At the r2SCAN level, the (11-20) surface of ternary skutterudite Rh2Ge3Se3 [R-3] (ending in Ge over Ge2Se2, from the bulk band edges) shows an ionization potential of 4.62 eV. According to r2SCAN, the (101) surface plane of tetragonal Li4UO5 [I4/m, no. 87] (O-terminated, with Li, O and U beneath, from the bulk band edges) has an ionization potential of 5.65 eV. At the r²SCAN+rVV10 level, the (01-13) surface plane of trigonal Sb2Te3 [P-3m1, no. 164] (Te-terminated, with Sb beneath, from the bulk band edges) shows an ionization potential of 4.62 eV. At the r²SCAN+rVV10 level, the (10-1) surface plane of monoclinic TcSbO2F8 [P2_1/c, no. 14] (terminated by 2 F, with F beneath, from the bulk band edges) shows an ionization potential of 10.51 eV. At the r2SCAN level, the (100) surface plane of triclinic Bi6MgNb3O18 [P1, no. 1] (O-terminated, with O, Bi and MgO2 beneath, from the bulk band edges) shows an ionization potential of 6.41 eV. At the r2SCAN level, the (101) surface of Bi2TiO5 [Pnma] (ending in O over Ti and 2 O, from the bulk band edges) shows an ionization potential of 5.69 eV. At the r2SCAN level, the (11-20) surface of Ag3AsSe3 [R3c] (ending in Se over half a plane of As and Ag, from the bulk band edges) shows an ionization potential of 4.90 eV. According to r2SCAN, the (010) surface plane of orthorhombic BaGa2O3S [Imm2, no. 44] (terminated by 2 O, with 2 Ga beneath, from the bulk band edges) has an ionization potential of 7.13 eV. According to r2SCAN, the (130) surface of LiInW2O8 [C2/c] (ending in O (out of LiO) over half a plane of O, half a plane of In2W2O2, O, half a plane of O, O, O, Li (out of LiO) and WO, from the bulk band edges) has an ionization potential of 8.61 eV. At the HSE06 level, the (101) surface plane of monoclinic Ca5MnO6 [C2/m, no. 12] (Ca5MnO6-terminated, with Ca5MnO6 beneath, from the bulk band edges) shows an ionization potential of 4.16 eV. According to HSE06, the (001) surface plane of monoclinic SrYScTe4 [P2/m, no. 10] (terminated by a half layer of Sr, with 2 Te beneath, from the bulk band edges) has an ionization potential of 2.75 eV. At the r²SCAN+rVV10 level, the (100) surface of Ag2HgSiTe2Se2 [C2] (ending in Ag over Te, from the bulk band edges) shows an ionization potential of 4.96 eV. At the HSE06 level, the (100) surface of La2BiCuS5 [Pnma] (ending in S over Bi, from the bulk band edges) shows an ionization potential of 5.49 eV. At the r2SCAN level, the (112) surface plane of tetragonal Ni2W(CN)8 [I4/mcm, no. 140] (terminated by 2 C, with 2 N beneath, from the bulk band edges) shows an ionization potential of 5.63 eV. According to HSE06, the (21-1) surface plane of monoclinic La3Y13O24 [C2, no. 5] (terminated by 3 O, with 6 O beneath, from the bulk band edges) has an ionization potential of 6.44 eV. According to HSE06, the (011) surface plane of monoclinic Ba3As14 [P2_1/c, no. 14] (As-terminated, with a half layer of As, Ba, As, As and 2 As beneath, from the bulk band edges) has an ionization potential of 5.06 eV. At the HSE06 level, the (001) surface plane of monoclinic ZrS3 [P2_1/m, no. 11] (terminated by 2 S, with Zr beneath, from the bulk band edges) shows an ionization potential of 6.61 eV. According to HSE06, the (010) surface of γ-CoV2O6 [P-1] (ending in 3 O over V, from the bulk band edges) has an ionization potential of 7.93 eV. According to r²SCAN+rVV10, the (010) surface plane of orthorhombic ZrSe3 [Cmcm, no. 63] (terminated by 2 Se, with Zr beneath, from the bulk band edges) has an ionization potential of 5.58 eV. At the r2SCAN level, the (20-1) surface plane of monoclinic Ba2Ag(PO4)2 [C2/m, no. 12] (Ba-terminated, with O beneath, from the bulk band edges) shows an ionization potential of 4.44 eV. According to r²SCAN+U, the (10-11) surface of NiMn(SeO4)2 [P-3m1] (ending in half a plane of Ni over 2 O, from the bulk band edges) has an ionization potential of 8.59 eV. According to r2SCAN, the (112) surface plane of tetragonal Be2TeSe [P-4m2, no. 115] (Be2TeSe-terminated, with Be2TeSe beneath, from the bulk band edges) has an ionization potential of 5.60 eV. According to r2SCAN, the (001) surface plane of monoclinic Y2O2(O2) [C2/m, no. 12] (O-terminated, with Y beneath, from the bulk band edges) has an ionization potential of 5.77 eV. At the HSE06 level, the (010) surface plane of orthorhombic RbCuO2 [Cmcm, no. 63] (Rb-terminated, with 2 O beneath, from the bulk band edges) shows an ionization potential of 4.39 eV.